LAK on r2SCAN geometries predicts that P-4m2 Si₃Ge with 7.5×10²⁰ V atoms/cm³ occupying 2.08% of the Si positions (chemically ordered alloy, supercell of neutral dopants, mm2 dopant site with 2 Si and 2 Ge nearest neighbors, lattice constants from undoped r2SCAN, SOC not included) (remark: not checked against measurements; another form is close in energy, and other methods may prefer it) has a mean energy of the minority-spin V d level in the conduction band (above the valence band edge) of 1.70 eV, a bottom of the minority-spin V d level in the conduction band (above the valence band edge) of 1.00 eV, a top of the minority-spin V d level in the conduction band (above the valence band edge) of 2.67 eV, a filling of the minority-spin V d level in the conduction band of 0.0 % and a share on V of the minority-spin V d level in the conduction band of 52 %. LAK on r2SCAN geometries gives Si (Fd-3m) with V on 3.12% of the Si sites (1.5×10²¹ cm⁻³) (periodic array of neutral dopants, at the undoped r2SCAN lattice, no spin-orbit coupling) (remark: not checked against measurements; its carriers are neither clearly free nor bound; the valence band edge is ill-defined) a mean energy of the minority-spin V d level in the conduction band (above the valence band edge) of 2.58 eV, a bottom of the minority-spin V d level in the conduction band (above the valence band edge) of 1.68 eV, a top of the minority-spin V d level in the conduction band (above the valence band edge) of 3.94 eV, a filling of the minority-spin V d level in the conduction band of 0.0 % and a share on V of the minority-spin V d level in the conduction band of 44 %.